Re at a Σ = 7 (321)[-111] symmetric tilt boundary in BCC Mo, solute on the Mo site 2.9 Å away from the interface plane, boundary area of 0.93 nm² per solute atom by r2SCAN meta-GGA (remark: this method missed its lab check) -> segregation energy from a substitutional site in bulk Mo (negative if bound) -0.07 eV